{"formula": "Co19Si8B4 (0 0 1) surface", "sg": "C2, monoclinic", "xc": "r2SCAN", "γ_surf [J m⁻²]": 2.32}
{"formula": "VW6O12", "sg": "R-3, rhombohedral", "xc": "HSE06", "theoretical band gap Eg [eV]": 1.02}
{"formula": "NaCaSb", "sg": "P-62m, hexagonal", "xc": "r2SCAN+rVV10", "bulk modulus B [GPa]": 36}
{"formula": "barium metaniobate (BaNb2O6)", "sg": "C2221, orthorhombic", "case": "(0 1 0) surface", "xc": "r2SCAN", "γ_surf [J m⁻²]": 1.00}
{"formula": "ordered Ba0.5Sr1.5MnTiO6", "sg": "P63/mmc, hexagonal", "xc": "r2SCAN", "volume per atom [Å³ per atom]": 12.0}
{"formula": "ZrTa2N", "sg": "P4/nmm, tetragonal", "xc": "r2SCAN", "mass density [g/cc]": 12.59, "energy above the convex hull of competing phases [meV atom⁻¹]": 36, "E_coh [eV per atom]": 7.54, "density of states at the Fermi level [per eV per atom]": 0.62}
{"formula": "ordered Ba0.5Sr2.5Al10Si2 (0 0 1) surface", "sg": "P4/mmm, tetragonal", "case": "same orientation, cut at a different position", "xc": "r2SCAN", "γ_surf [J m⁻²]": 0.79}
{"formula": "CoSb2", "sg": "P21212", "case": "(010) surface, no spin", "xc": "r2SCAN", "γ_surf [J m⁻²]": 1.03}
{"formula": "Ni3ZnGa2", "sg": "P6/mmm, hexagonal", "xc": "r2SCAN", "bulk modulus B [GPa]": 141}
{"formula": "MgBeTe2", "sg": "I-42d, tetragonal", "xc": "HSE06", "volume per atom [Å³ per atom]": 27.5}
{"formula": "IrTa3Sb12O32", "sg": "P1, triclinic", "xc": "r2SCAN", "mass density [g/cc]": 7.11, "E_coh [eV per atom]": 4.92}
{"formula": "MgNi2O4", "sg": "Pmma, orthorhombic", "xc": "r2SCAN+U", "volume per atom [Å³ per atom]": 9.9}
{"formula": "β-beryllium nitride", "case": "Cu interstitial", "xc": "r2SCAN, against HSE06's band edges", "donor depth below Ec [eV]": 0.23, "depth of the defect's deepest level from the nearer band edge [eV]": 0.79}
{"formula": "ThNH", "sg": "R-3m, rhombohedral", "xc": "HSE06", "theoretical lowest direct bandgap [eV]": 2.81, "theoretical electronic band gap Eg with SOC included [eV]": 2.57}
{"formula": "Ni5Cu2Zn6 (3 2 1) surface", "sg": "I-43m, cubic", "case": "non-spin-polarized", "xc": "r2SCAN", "γ_surf [J m⁻²]": 1.68}
{"formula": "Mn7Ni8Al5 (1 0 1) surface", "sg": "P4/mmm, tetragonal", "xc": "r2SCAN", "γ_surf [J m⁻²]": 1.89}